[DFT-HSE06] wurtzite MgTe [P63mc, No. 186]: calculated largest gap near EF = 3.324 eV, calculated energy of the lowest unoccupied state relative to the highest occupied state = 3.324 eV [measured: band gap = 3.49 eV (β, wurtzite, direct)]
[DFT-r2SCAN] Mg5ZnS6 [C2/m, No. 12], V_{Mg}^0 defect (site 2 of 3), 24-atom cell: calculated largest gap near EF = 2.362 eV, calculated energy of the lowest unoccupied state relative to the highest occupied state = 0.000 eV
[DFT-PBEsol] Li4ZrO4 [Cmcm, No. 63]: calculated largest gap near EF = 4.379 eV, calculated energy of the lowest unoccupied state relative to the highest occupied state = 4.379 eV
[HSE06+D4] AlCl3 [C2/m, No. 12], V_{Cl}^0 defect (site 2 of 2), under +2.4% of biaxial strain in the (001) plane, 32-atom cell: calculated largest gap near EF = 3.511 eV, calculated energy of the lowest unoccupied state relative to the highest occupied state = 1.838 eV, net spin magnetisation per cell = 1 μ_B, largest local magnetic moment (spin contribution) = 0.092 μ_B
[HSE06@PBE] LiAlAs2O7 [C2]: calculated largest gap near EF = 4.993 eV, calculated energy of the lowest unoccupied state relative to the highest occupied state = 4.993 eV
[DFT (LDA)] ordered LiCl0.6Br0.4 [R-3m, No. 166], S_{Br} defect, 1 in 8 (remark: doubtful: the moment doesn't fit the electron count, so bands are partly filled on this k-mesh): calculated largest gap near EF = 4.532 eV, calculated energy of the lowest unoccupied state relative to the highest occupied state = 0.000 eV
[DFT-PBE] ScInGa2O6 [R3, No. 146]: calculated largest gap near EF = 2.791 eV, calculated energy of the lowest unoccupied state relative to the highest occupied state = 2.791 eV
[DFT-PBE] GaBP2 [R3m, No. 160], V_{P}^0 defect (next to 3 B and 1 Ga), under +1% of biaxial strain in the (0001) plane ({111} on the underlying cubic axes), 28-atom cell (remark: doubtful): calculated largest gap near EF = 0.510 eV
[DFT-HSE06] Pb3S2Te [P-3m1, No. 164]: calculated largest gap near EF = 0.964 eV, calculated energy of the lowest unoccupied state relative to the highest occupied state = 0.964 eV
[DFT-HSE06] ordered W0.5Mo0.5O3 [P4mm, No. 99], W_{Mo}^0 defect, 32-atom cell: calculated largest gap near EF = 1.311 eV, calculated energy of the lowest unoccupied state relative to the highest occupied state = 1.311 eV
[DFT-HSE06] HfZrSnS6 [P3m1, No. 156]: calculated largest gap near EF = 1.555 eV, calculated energy of the lowest unoccupied state relative to the highest occupied state = 1.555 eV
[DFT-PBEsol] Cs3BrI2 [Cmmm, No. 65], V_{Br}^0 defect, 24-atom cell: calculated largest gap near EF = 3.040 eV, calculated energy of the lowest unoccupied state relative to the highest occupied state = 0.023 eV
[PBE+D3(BJ)] 2H-SnS2: calculated largest gap near EF = 1.341 eV, calculated energy of the lowest unoccupied state relative to the highest occupied state = 1.341 eV [measured: band gap = 2.2 eV (298 K, direct)]
[HSEsol] W2Mo2S7Te [Cm, No. 8]: calculated largest gap near EF = 1.268 eV, calculated energy of the lowest unoccupied state relative to the highest occupied state = 1.268 eV
[SCAN] ordered Sc0.6In0.4N [C2/m, No. 12], Ti_{Sc} defect (site 1 of 2), 16.7% Ti: calculated largest gap near EF = 1.469 eV, calculated energy of the lowest unoccupied state relative to the highest occupied state = 0.000 eV
[SCAN] ordered Sn0.25Si0.75 [R3m, No. 160], As_{Si} defect (next to 3 Si and 1 Sn), under +3% of biaxial strain in the (0001) plane ({111} on the underlying cubic axes), 1 in 21: calculated largest gap near EF = 0.208 eV, calculated energy of the lowest unoccupied state relative to the highest occupied state = 0.000 eV
[HSEsol] β-Ge3N4 [P63/m, No. 176]: calculated largest gap near EF = 3.669 eV, calculated energy of the lowest unoccupied state relative to the highest occupied state = 3.669 eV
[DFT-PBE] ScBi2FeO6 [R3], Ti substituting for Fe, 1 in 4 (remark: doubtful): calculated largest gap near EF = 1.050 eV, calculated energy of the lowest unoccupied state relative to the highest occupied state = 0.000 eV
[DFT-r2SCAN] SiO2 [P6322, No. 182], V_{O}^0 defect (site 2 of 2), 36-atom cell: calculated largest gap near EF = 5.855 eV, calculated energy of the lowest unoccupied state relative to the highest occupied state = 5.855 eV [measured: undoped SiO2 (phase not stated): band gap = 9.0 eV (indirect)]
[DFT-PBEsol] ordered Ge0.25Si0.75 [P3m1, No. 156], Al_{Si} defect (next to 1 Ge and 3 Si), 1 in 27: calculated largest gap near EF = 0.250 eV, calculated energy of the lowest unoccupied state relative to the highest occupied state = 0.000 eV
[PBE0@PBE] Li2AgSb [Cmcm, No. 63], Bi_{Sb} defect, 1 in 8: calculated largest gap near EF = 1.134 eV, calculated energy of the lowest unoccupied state relative to the highest occupied state = 1.134 eV
[DFT (LDA)] CsCu2I3 [Cmcm, No. 63]: calculated largest gap near EF = 1.568 eV, calculated energy of the lowest unoccupied state relative to the highest occupied state = 1.568 eV
[DFT-PBE] GaAlB2N4 [P3m1, No. 156]: calculated largest gap near EF = 3.540 eV, calculated energy of the lowest unoccupied state relative to the highest occupied state = 3.540 eV
[HSEsol] Li3AlH6 [R-3], Hg substituting for Al (site 2 of 2), 1 in 4: calculated largest gap near EF = 2.595 eV, calculated energy of the lowest unoccupied state relative to the highest occupied state = 0.000 eV, net spin magnetisation per cell = 0.995 μ_B, largest local magnetic moment (spin contribution) = 0.103 μ_B
[rev-vdW-DF2] Mg3Cd3SeTe5 [P3m1, No. 156], V_{Cd}^0 defect (site 2 of 3), 36-atom cell: calculated largest gap near EF = 0.993 eV, calculated energy of the lowest unoccupied state relative to the highest occupied state = 0.000 eV
[r2SCAN+rVV10] CdI2-type HfS2: calculated largest gap near EF = 1.173 eV, calculated energy of the lowest unoccupied state relative to the highest occupied state = 1.173 eV [measured: band gap = 1.96 eV (indirect)]
[DFT-HSE06] InGaSSe [P-6m2, No. 187], V_{Se}^0 defect, 32-atom cell: calculated largest gap near EF = 1.097 eV, calculated energy of the lowest unoccupied state relative to the highest occupied state = 1.097 eV
[HSE06@PBE] ordered Ge0.75Si0.25O2 [C2, No. 5]: calculated largest gap near EF = 5.494 eV, calculated energy of the lowest unoccupied state relative to the highest occupied state = 5.494 eV
[optB86b-vdW] 6H-PbI2: calculated largest gap near EF = 2.191 eV, calculated energy of the lowest unoccupied state relative to the highest occupied state = 2.191 eV [measured: PbI2 (hexagonal, P-3m1): band gap = 2.57 eV]
[DFT-PBE] HfSiC2 [P3m1, No. 156], Ga_{Si} defect (site 2 of 2), 1 in 8 (remark: doubtful: the moment doesn't fit the electron count, so bands are partly filled on this k-mesh): calculated largest gap near EF = 0.723 eV, calculated energy of the lowest unoccupied state relative to the highest occupied state = 0.000 eV
[DFT-PBE] SnGeSi2O8 [Pmmm, No. 47]: calculated largest gap near EF = 1.794 eV, calculated energy of the lowest unoccupied state relative to the highest occupied state = 1.794 eV
[PBE0] NaLiSbNbO6 [R3, No. 146]: calculated largest gap near EF = 4.881 eV, calculated energy of the lowest unoccupied state relative to the highest occupied state = 4.881 eV